When the reaction Mo(PhEt)2* → Mo(cyclo[C(CHCH3)CHCHCHCHCH])(PhEt)* + H* on Mo(321) precovered with 0.6 PhEt per nm² (1.67 nm² cell, PhEt: ethylbenzene) is calculated with RPBE//rev-vdW-DF2 (remark: it binds differently on the clean surface), the energy of the transition state less that on the clean surface, both relative to the gas is 0.69 eV. When the reaction Ir(hfac)(CO)2* → Ir(CO)2* + hfac* on Ir(111) precovered with 4.3 C2H5 per nm² (1.61 nm² cell, hfac: hexafluoroacetylacetonate) is calculated with RPBE//rev-vdW-DF2 (remark: the barrier may be too high, as the path starts above the reactants' lowest state; the clean surface's value is doubtful), the energy of the transition state less that on the clean surface, both relative to the gas is 3.55 eV.